Computed values

Crystal	Space group	System	Method	Remark	Result
an isolated pair of neutral K and La atoms	-	lowest electronic state found	scalar-relativistic r²SCAN	-	highest occupied orbital energy (2 Å apart) -2.80 eV; highest occupied orbital energy (2.2 Å apart) -2.89 eV; highest occupied orbital energy (2.4 Å apart) -2.85 eV; highest occupied orbital energy (2.6 Å apart) -2.83 eV; highest occupied orbital energy (2.8 Å apart) -2.80 eV; highest occupied orbital energy (3 Å apart) -2.76 eV
amorphous mixed oxide of indium, gallium and zinc in the atomic proportions 5:1:6	-	O atom (neighbours In at 2.09 Å (which has 4 O), In at 2.15 Å (5 O), In at 2.21 Å (5 O), In at 2.44 Å (6 O); 1.77 Å from the defect) at an O vacancy (charge +2; the missing O was bonded to 4 In; nearest metals In at 1.7 Å, In at 2.1 Å, In at 2.3 Å, In at 2.5 Å and Zn at 3.2 Å)	r2SCAN	not checked against measurements; a learned potential made the glass; includes a lasting rearrangement of the glass; without the cell's charged background, about 0.2 eV higher per unit of positive charge; with the core hole its sign may differ	initial-state O 1s binding-energy shift (relative to its element's mean in the defect-free film) 0.60 eV; initial-state O 1s binding-energy shift (relative to the same atom without the defect) 0.77 eV
Rh adatom on Mo(100)	-	-	RPBE	the same calculation in r2SCAN+rVV10 missed its lab check on barriers	hopping diffusion barrier in the easiest direction 0.758 eV; hopping diffusion barrier in the second easiest direction 0.819 eV
bare W(110) slab	-	MoCl5 adsorbed on a full inhibitor layer of butylamine (bound by BuNH2 → C4H10N* + ½ H2; 6.1 per nm²), A = 1.48 nm² per cell	rev-vdW-DF2//r²SCAN+rVV10	not checked against measurements; the adsorbed precursor is ionized, so this holds only at about one per cell	molecular adsorption energy (negative if bound) -1.31 eV
c-In2O3	-	point defect Y_{In}, charge +1, spin 1/2, on the In site with 6 O at a mean 2.19 Å, about C2 symmetry, nucleus: In with 6 O at 2.12 to 2.26 Å, 2.26 Å from the atom with the most spin, mean of 2 alike	HSE06	-	quadrupole coupling eQVzz/h of ¹¹⁵In 167 MHz; field-gradient asymmetry η 0.47; net spin on the atom (in its Voronoi cell) -0.004 electrons; net s spin on the atom (in its PAW sphere) -0.002 electrons; net p spin on the atom (in its PAW sphere) -0.003 electrons
Pca2_1 HfO2:Si (6.25% of cation sites) with the dopants placed in successive adjacent cation planes perpendicular to the polar phase's c axis	-	zero external stress, Hf30Si2O64 periodic cell, one domain, index 1 for the long axis and 3 for the polar axis, pointing along P relative to fluorite	r2SCAN	not checked against measurements	elastic constant C44 83 GPa; elastic constant C55 47 GPa; elastic constant C66 102 GPa
Si28B6P4O75 model of BPSG with three B and two P for every 14 Si	-	one CO2 molecule	r²SCAN on r²SCAN+rVV10 geometries	not checked against measurements; the glass is a bond-switching model	barrier to permeation (highest point of the easiest path through the glass, relative to the free gas, median over 5 cells) 1.13 eV; barrier to diffusion (highest point of the easiest path through the glass, relative to the lowest site, median over 5 cells) 1.31 eV
ZrO2	Pca21	Mo on Zr's site, with the pure elements as reservoirs	HSE06	a hybrid suits this metal reservoir poorly; not checked against measurements	formation energy with Fermi level at valence band top (charge -2) 14.55 eV; formation energy with Fermi level at valence band top (charge -3) 19.76 eV; formation energy with Fermi level at valence band top (charge -4) 25.05 eV
m-phase HfO2 with P21/c symmetry	-	epitaxially strained to the (001) plane of the polar phase at -3% biaxial strain, in its own lowest-energy orientation	r2SCAN	not checked against measurements	energy relative to the polar Pca21 film -55.1 meV per formula unit
monoclinic HfO2(010) between Mo(110) electrodes	-	model's only Mo atom bonded to eight Mo, one Hf and one O in the electrode in a stack	PBEsol on r²SCAN geometries	atoms' shifts narrowly missed their lab check; one small model of the interface	initial-state Mo 3d binding-energy shift (relative to the mean line inside the electrode) -0.01 eV
electron-impact cracking of CH2Br2 gas to CH2Br⁺ + Br + 2e⁻	-	-	B2GP-PLYP-D3(BJ)//ωB97X-D3(BJ)	this method's mean absolute error is over its lab check's limit	thermochemical threshold energy at 0 K 11.25 eV
(100) face of ZnCl2 in the δ phase	-	reaction Zn(PMe3)* + 2 Cl* → Zn vacancy + ZnCl2(PMe3)(g) at a top Zn atom (originally bonded to 4 Cl), surface area of 1.82 nm² per cell	RPBE//r²SCAN+rVV10	not checked against measurements	desorption energy of the etch product 0.70 eV